r²SCAN run on HZO [Pc, no. 7], point defect Ge_Hf, total magnetic moment 0 μB for q = 0 and 1 μB for q = -1 (remark: one charge is never the lowest (negative U); one vibration describes it poorly; from an extrapolated curve; such values missed their lab check) finished: electron–phonon coupling strength (Huang–Rhys factor) in charge state -1, from the geometry of charge state 0 = 54
DD-r2SCAN run on zinc-blende ZnSe [F-43m], interstitial H, net spin 0 μB at charge +1 and 1 μB at charge 0 (remark: a lower electronic state was found; one charge is never the lowest (negative U); one vibration describes it poorly; from an extrapolated curve; such values missed their lab check) finished: electron–phonon coupling strength (Huang–Rhys factor) in charge state 0, from the geometry of charge state +1 = 64
DD-r2SCAN run on hexagonal gallium nitride, F_i-P_N associate, total magnetic moment 0 μB for q = +1 and 1 μB for q = 0 (remark: one charge is never the lowest (negative U); one vibration describes it poorly; such values missed their lab check) finished: electron–phonon coupling strength (Huang–Rhys factor) in charge state +1, from the geometry of charge state 0 = 66, effective mode energy in charge state +1, one-dimensional +1/0 configuration coordinate = 23 meV, electron–phonon coupling strength (Huang–Rhys factor) in charge state 0, from the geometry of charge state +1 = 66, effective mode energy in charge state 0, one-dimensional +1/0 configuration coordinate = 31 meV
r²SCAN run on beta-gallium oxide, point defect P_O, on the O site with 4 Ga neighbours at a mean 2.01 Å, and after taking an electron on the O site with 3 Ga neighbours at a mean 1.87 Å, net spin 0 μB at charge +7 and 1 μB at charge +6 (remark: it has rearranged away from the named sites; the same atoms are lower as another defect; one charge is never the lowest (negative U); an unsure charge correction; one vibration describes it poorly; from an extrapolated curve; such values missed their lab check) finished: electron–phonon coupling strength (Huang–Rhys factor) in charge state +6, from the geometry of charge state +7 = 84